compound	space group	functional	electronic density of states near the Fermi level (within about 0.2 eV) [states/eV per atom]	average band velocity magnitude at EF [10⁵ m/s]	VRH shear modulus G [GPa]	aggregate Young's modulus Y (VRH) [GPa]	C11 [GPa]	C12 [GPa]	experiment
Ta	Im-3m	PBE	1.304	6.117	69.60	187.4	279.7	165.0	shear modulus = 69 GPa (bcc (A2)), Young's modulus = 186 GPa (body-centered cubic, 298 K), C11 = 261 GPa (bcc, single crystal, 300 K, adiabatic), C12 = 161.1 GPa (bcc, single crystal, 300 K)